Calculated properties

La2AsSb(11-20) surface [No. 194], film 8.8 angstroms in thickness by r²SCAN -> surface energy σ 0.92 J/m²
HfZr2S3Se3 [No. 146] by r²SCAN+rVV10 -> computed lowest direct band-gap energy E_dir 1.603 eV